r2SCAN ΔSCF on r2SCAN+rVV10 geometries gives a surface Ti atom (bonded to 5 O, and to As of the adsorbate; 0.8 Å below the adsorbate-free surface's top heavy atom) beside intact adsorbed AsH3 on pristine anatase TiO2(101) (θ = 0.86 nm⁻²) (remark: its lab check passed, but had no case like this; its calibration, in a metal, may not carry over; less sure for a transition metal in a compound) a binding energy Eb of the titanium 2p3/2 level with respect to the vacuum level of the surface without adsorbates (calibrated to one measured line) of 463.29 eV.
DFT-r2SCAN predicts that Al-site La in sapphire (aluminum(III) oxide) (total magnetic moment 2 μB for q = +2 and 1 μB for q = +1) (remark: one charge would lose its carrier to a band; this method missed its lab check) has a double donor level (2+/1+) above Ev of -0.14 eV and a double donor level (2+/1+) below Ec of 7.29 eV.
DFT-r2SCAN gives a Ga atom (bonded to 4 O; 3.34 Å from the defect) at two interstitial H from a split H2 (charge 0; as one H on metal and a hydroxyl; the metals nearest to either H are Zn at 1.7 Å, Zn at 1.7 Å, Zn at 2.3 Å, Ga at 2.4 Å and Ga at 2.6 Å) in low-density a-InGaZnO4 (ρ = 5.53 g/cm³) (remark: not checked against measurements; a learned potential made the glass; with the core hole its sign may differ) an initial-state Ga 1s binding energy relative to the average for gallium in the defect-free film of -0.69 eV and an initial-state ΔBE(Ga 1s) vs. the same atom without the defect of -0.33 eV.
r2SCAN+rVV10 with HSE06 band edges gives Sn-site Ce in tetragonal tin(II) oxide (μi = μi(pure element) for every species) (remark: an unsure finite-size correction; not checked against measurements) a formation energy with the Fermi level at midgap of -3.68 eV and an equilibrium charge state for a mid-gap Fermi level of 1 e.
rev-vdW-DF2 predicts that the reaction CH3OH* → CH2OH* + H* on Rh(211) precovered with 2.8 CH2CHCH2 per nm² (1.07 nm² cell) (remark: not checked against measurements) has a ΔE of reaction with adsorbates at infinite separation of -0.04 eV.
r2SCAN+rVV10 gives the reaction Ga* + F* + CF3COOH(g) → Ga(CF3COO)* + HF(g) at a top Ga atom (originally bonded to 3 F and 2 O) on fluorinated β-Ga2O3(010), θ(F) = 11.6 nm⁻² (lateral cell area of 1.37 nm²) (remark: not checked against measurements; the surface is metastable, as it has a lower form) a ligand-uptake reaction energy of -1.01 eV.
optB88-vdW//rev-vdW-DF2 predicts that the surface reaction H2O* → OH* + H* over Ru(10-15) at a Me-amd coverage of 2.4 per nm² (1.69 nm² cell, Me-amd: N,N'-dimethylacetamidinate) (remark: not checked against measurements) has a ΔE of reaction with adsorbates at infinite separation of -0.64 eV.
HSE06-D3(BJ)//r2SCAN+rVV10 gives the etch reaction CaO(s) + 2 Htfac(g) → Ca(tfac)2(g) + H2O(g) (tfac = trifluoroacetylacetonate) of bulk solid CaO (Fm-3m) (remark: only r2SCAN+rVV10 has a lab check's verdict) a ΔE_rxn per atom removed (overall reaction) of 0.20 eV.
PBEsol on HSE06 geometries predicts that a Zr–Zr defect pair (Zr_Hf–Zr_Hf) in monoclinic hafnium(IV) oxide (charge -1, spin 1/2, about C1 symmetry, nucleus: Hf with 7 O at 2.04 to 2.26 Å, 3.56 Å from the atom with the most spin) (remark: hardly checked against measurements for such a metal; the isotropic part lacks core polarization) has an isotropic hyperfine coupling constant of ¹⁷⁷Hf of 7.86 MHz and a ¹⁷⁷Hf anisotropic hyperfine parameter b (A∥ = a + 2b) of -0.37 MHz.
transition-state theory on r2SCAN+rVV10 gives the reaction Si2H6(g) → SiH3* + SiH3* (dissociative adsorption) at the two atoms of one dimer (bare As and bare As) on clean AlAs(001)-c(4×4)β (the dimer sits at the centre of its block, 1.28 nm² lateral cell) (remark: this method missed its lab check on barriers) a log10 of the gas-surface reaction rate per available site (s⁻¹) at a reactant partial pressure of 1 Torr and 400 °C of -8.8, a log10 of the gas-surface reaction rate per available site (s⁻¹) at a reactant partial pressure of 1 Torr and 550 °C of -6.7, a log10 of the gas-surface reaction rate per available site (s⁻¹) at a reactant partial pressure of 1 Torr and 700 °C of -5.2, a base-10 log of the elementary-step rate constant, in s⁻¹, from the adsorbed initial state at 400 °C of -1.1, a base-10 log of the elementary-step rate constant, in s⁻¹, from the adsorbed initial state at 550 °C of 1.3 and a base-10 log of the elementary-step rate constant, in s⁻¹, from the adsorbed initial state at 700 °C of 3.0.
ωB97X-D3(BJ) gives the reactant complex of the gas-phase ligand exchange Ta((CH3)3CN)(N(CH3)2)3 + BH3 → TaH((CH3)3CN)(N(CH3)2)2 + BH2N(CH3)2 (multiplicity: singlet) a B–N distance (bond formed in the reaction) of 3.41 angstrom and a MBO of the B–N bond that forms in the reaction of 0.00.
DFT-r2SCAN predicts that Ge-site Hg in argutite (germanium(IV) oxide) (total magnetic moment 1 μB for q = -1 and 0 μB for q = -2) (remark: from an extrapolated curve; such barriers missed their lab check, and real ones can be far lower) has a classical hole-capture energy barrier from the crossing of the configuration-coordinate curves, initial charge -2 of 0.32 eV.
LAK ΔSCF on r2SCAN geometries gives the metal atom (of those within 4 Å) whose 1s level changes most at interstitial H (charge +1) in amorphous In-Ga-Zn oxide (In:Ga:Zn = 1:1:4) (remark: not checked against measurements; a learned potential made the glass; some sites include a lasting rearrangement of the glass) a 1-sigma scatter of the Ga 2p core-electron binding energy shift (ΔCEBE) across 4 sites where the atom concerned is gallium of 0.25 eV and a 1-sigma scatter of the Zn 2p core-electron binding energy shift (ΔCEBE) across 14 sites where the atom concerned is zinc of 0.38 eV.
DFT-r2SCAN predicts that an Al–Al defect pair (Al_Y–Al_Y) in cubic yttrium sesquioxide (No. 206) (charge 0, C1 symmetry, local vibrational mode: the 2nd highest of 3, mainly a stretch of O-Al) (remark: its lab check passed, but had no case like this; the structure may be metastable in r2SCAN; may lie within the host's longitudinal optical band) has a harmonic isotopic shift on replacing ¹⁶O with ¹⁸O at a site 1.83 Å from the defect's Al of -15.9 cm^-1.
binary-encounter-Bethe (BEB) theory on G0W0 levels//ωB97X-D3(BJ) gives gaseous Zn(dmp)2 (name: bis(3-dimethylaminopropyl)zinc) (remark: this method missed its lab check) a maximum total ionisation cross section by electron impact of 37.2 Å².
PBEsol ΔSCF on r2SCAN+rVV10 geometries predicts that an O atom (bonded to S and Zn of the surface) of reacted O3 (split into HO2 (with H from the slab, on S) and HOS (with SH from the slab, on Zn)) on zinc-blende ZnS(110) with one H2S per top-layer Zn, one third dissociated to SH + H (θ = 0.82 nm⁻²) (remark: not checked against measurements; the surface is metastable, as it has a lower form; other products may be lower) has a chemical shift ΔEb of the oxygen 1s binding energy relative to oxygen bonded to oxygen in O3 vapour of -4.22 eV.
LAK on r2SCAN geometries predicts that an O atom (bonded to 3 In; 3.40 Å from the defect) at interstitial H (charge -1; as a hydroxyl; nearest metals In at 2.6 Å, In at 2.7 Å, In at 2.7 Å, In at 2.8 Å and In at 2.9 Å) in In2O3 in the amorphous phase (remark: such values missed their lab check; a learned potential made the glass; it may ionize in a larger cell; metals trap two of the electrons, and in HSE06 such forms are almost never as stable as charge +1; includes a lasting rearrangement of the glass) has an electric quadrupole coupling constant C_Q of the O-17 nucleus of 3.86 MHz.
r2SCAN on r2SCAN+rVV10 geometries predicts that a free-standing ZrO2 slab (parent phase: monoclinic P21/c, orientation: (001), cation layers: 6) (1 Sr_Zr and 1 V_O in a bare 2×1 cell of 54 Å², dopants in the first subsurface cation layer) (remark: the same calculation in r2SCAN+rVV10 missed its lab check; the doped film is only metastable with the dopants in the middle) has a ΔE_seg from the slab center, negative if favorable of -0.760 eV per Sr.
LC-ωPBE-D3(BJ)/SMD//B3LYP-D4 gives the aqueous cleavage of the Si-N bond of Si(NHSiH3)(NH2)2-NH2 (a cluster model of silicon nitride) by HF with HCl (3 further explicit waters, etchant at 1 mol/L, its parts already together, associative path) (remark: this method missed its lab check) a ΔG(separated reactants → reactant complex) at 25 °C of -43.0 kJ/mol, a Gibbs free energy of the first transition state (Si-O bond formation) relative to the separated reactants at 25 °C of -24.9 kJ/mol, a Gibbs free energy of the first intermediate (adduct) relative to the separated reactants at 25 °C of -52.4 kJ/mol, a Gibbs free energy of the second intermediate (adduct) relative to the separated reactants at 25 °C of -57.4 kJ/mol, a Gibbs energy ΔG at 25 °C of the third intermediate (an adduct) referenced to infinitely separated reactants of -91.7 kJ/mol and a G_rel of the 4th intermediate (adduct, 25 °C, separated reactants as reference) of -94.0 kJ/mol.
DFT-r2SCAN predicts that an O atom (bonded to 3 Ga; 2.94 Å from the defect) at interstitial H (charge -1; as a hydroxyl; nearest metals Zn at 2.2 Å, Zn at 2.4 Å, Ga at 2.5 Å, Ga at 3.0 Å and Ga at 3.0 Å) in amorphous Ga-Zn oxide (Ga:Zn = 1:1) (remark: not checked against measurements; a learned potential made the glass; metals trap two of the electrons; includes a lasting rearrangement of the glass; without the cell's charged background, about 0.2 eV higher per unit of positive charge; with the core hole its sign may differ) has an initial-state O 1s binding energy relative to the average for oxygen in the defect-free film of 0.55 eV and an initial-state ΔBE(O 1s) vs. the same atom without the defect of -0.11 eV.
HSE06 on r2SCAN geometries gives crystalline GaAlAs2 (P-4m2) with 6.8×10²⁰ cm⁻³ of Be impurities at 6.25% Ga-site occupancy (neutral dopants arranged periodically in an ordered alloy, fixed undoped r2SCAN cell, without spin-orbit interaction) (remark: not checked against measurements) a p/NA of 1 and a calculated undoped band-gap energy Eg0 of 1.825 eV.
harmonic transition-state theory on RPBE//rev-vdW-DF2 gives the reaction Ni(dmap)2* → Ni(dmap)* + dmap* on Ni/Si-terminated NiSi(111) precovered with 3.9 I per nm² (1.54 nm² cell, dmap: 1-dimethylamino-2-propoxide) (remark: any barrier to entering the layer is left out; may be too fast, as any rise to the separated fragments isn't counted) a log10 of the reactive sticking coefficient at 300 °C, neglecting site blocking by the layer of 0.0.
optB88-vdW//rev-vdW-DF2 gives the decomposition of adsorbed MoF5 to adsorbed MoF4 and adsorbed F on silicon-terminated Mo3Si(110) with 17.7 preadsorbed silicon atoms per square nanometer (simulation cell of 1.35 nm² in the surface plane) (remark: this method puts whole depositions too far uphill; the surface itself rearranges; the search may have missed a lower arrangement of the layer) a ΔE of reaction with adsorbates at infinite separation of -0.51 eV.
DLPNO-CCSD(T)/CBS//B3LYP-D4 plus ωB97M-V/SMD solvation gives the aqueous cleavage of the Si-Si bond of Si(NH2)3-SiH3 (a cluster model of silicon-rich nitride) by HF2⁻ (3 further explicit waters, etchant at 1 mol/L, associative path) (remark: this method missed its lab check; probably overstates the barrier, as another protonated group would leave first; a lower path may exist) an activation free energy at 25 °C (largest rise from the reactants or any earlier minimum) of 70.4 kJ/mol and a common logarithm of the transition-state theory (TST) rate per bond per second in 1 molar etchant at 25 °C of 0.5.
PBEsol on r2SCAN geometries gives Ta diffusion by exchange with a vacancy in tetragonal iridium(IV) oxide (No. 136) (substitutional on the Ir site, paired with an Ir vacancy, chemical potentials limited by the elemental phases or spontaneous vacancy formation, competing compounds neglected) (remark: the same calculation in r2SCAN missed its lab check; a lower path may be missing; diffusion in real samples may be far faster) an activation energy for diffusion including vacancy formation in the iridium-rich limit of 7.34 eV and an activation energy for diffusion including vacancy formation in the oxygen-rich limit of 4.68 eV.
r2SCAN+rVV10 predicts that a gain peak (mostly the antisymmetric deformation of CH3 bonded to O) in the infrared difference spectrum (after less before, reacting groups only, field normal to the surface, 20 cm-1 line width) of the step O-H* + Si(nPr)(OMe)3 → O-Si(OMe)3* + C3H8 on α-cristobalite SiO2(101) with 4.9 single silanols per nm² (1.6 nm² cell) (remark: not checked against measurements; the product may have lower forms) has an IR intensity gain per cell, expressed as a single line of equal peak height of 12 km/mol.
harmonic transition-state theory on RPBE//rev-vdW-DF2 predicts that the reaction HN(CH3)2* → N(CH3)2* + H* on Al-terminated γ-TiAl(110) precovered with 8.8 C per nm² (simulation cell of 1.37 nm² in the surface plane) (remark: the surface itself rearranges; the layer rearranges into a lower form than its reference; the layer has a lower arrangement that the search missed; counts from the reactant's rearranged layer; may include a further rebuilding of the surface; the layer is metastable) has a log₁₀ of the forward rate constant kf (s⁻¹) at 200 °C of 9.7, a log₁₀ of the forward rate constant kf (s⁻¹) at 300 °C of 10.3 and a log₁₀ of the forward rate constant kf (s⁻¹) at 400 °C of 10.7.
DFT-r2SCAN gives Ti on Mo's site in 2H-MoS2 (P63/mmc) (net spin 0 μB at charge 0 and 1 μB at charge -1) (remark: such values missed their lab check) a reorganisation energy λ for q = 0, starting at the q = -1 equilibrium geometry of 0.01 eV, a Huang–Rhys S of the final charge state 0 after a vertical transition at the geometry of charge state -1 of 0.20, a ħΩ (charge 0, 0/-1 configuration coordinate) of 27 meV, a reorganisation energy λ for q = -1, starting at the q = 0 equilibrium geometry of 0.01 eV, a Huang–Rhys S of the final charge state -1 after a vertical transition at the geometry of charge state 0 of 0.20 and a ħΩ (charge -1, 0/-1 configuration coordinate) of 27 meV.
HSE06 on r2SCAN geometries predicts that F-43m ZnTe containing 5.6×10²⁰ cm⁻³ of I_Te defects (3.12% of Te sites) (ordered doping with neutral centers, lattice parameters constrained to undoped r2SCAN+rVV10 values, excluding spin-orbit coupling) (remark: not checked against measurements) has a Fermi-surface band velocity as a fraction of the undoped band's, corrected for folding by the dopant superlattice of 0.97, an unfolded spectral weight at the Fermi wave vector kF of 96 %, an I contribution to the band at the Fermi level of 3.0 % and a replaced-atom character of the undoped band at the Fermi surface of 1.4 %.
DFT-r2SCAN predicts that interstitial Si at the perfect screw dislocation in cubic elemental silicon (No. 227) (Burgers vector 1/2⟨110⟩, line along ⟨110⟩, core structure: glide set, reconstructed with a double period, one defect per 15.4 Å of line) (remark: this method missed its lab check; may include the metastable core's own relaxation; the clean core has a lower form) has a segregation energy from the bulk (charge state +2) to the dislocation core (charge state 0), Fermi level at mid-gap, sign chosen so that positive means attraction of 2.50 eV, an Eb to the dislocation (q = 0, Eb > 0 attractive) of 2.62 eV and an Eb to the dislocation (q = -1, Eb > 0 attractive) of 2.90 eV.
HISS gives Zr-site Cd in monoclinic zirconium(IV) oxide (No. 14) (total magnetic moment 0 μB for q = 0 and 1 μB for q = -1) (remark: one charge is never the lowest (negative U); this method missed its lab check) an acceptor level (0/1−) above Ev of 2.21 eV and an acceptor level (0/1−) below Ec of 3.93 eV.
DFT-r2SCAN gives a Zn atom (bonded to 4 O; 3.93 Å from the defect) at an O vacancy holding one H (charge +1; as H on metal; the missing O was bonded to 2 Ga and 1 Zn; nearest metals Zn at 1.9 Å, Ga at 2.0 Å, Ga at 2.5 Å, Ga at 3.1 Å and Ga at 3.2 Å) in a-Ga-Zn-O (cation ratio Ga:Zn = 2:1) (remark: such values missed their lab check; a learned potential made the glass) a zinc-67 quadrupolar coupling C_Q of -26.5 MHz and a quadrupolar asymmetry parameter ηQ of 0.30.